gallium zinc oxide (amorphous, 1 Ga per 5 Zn), Zn atom (bonded to 4 O; 3.71 Å from the defect) at an O vacancy (charge 0; the missing O was bonded to 2 Ga and 1 Zn; nearest metals Ga at 1.3 Å, Ga at 1.5 Å, Zn at 2.6 Å, Zn at 3.1 Å and Zn at 3.1 Å)
functional: LAK on r²SCAN geometries
remark: such values missed their lab check; a learned potential made the glass
⁶⁷Zn C_Q: 23.2 MHz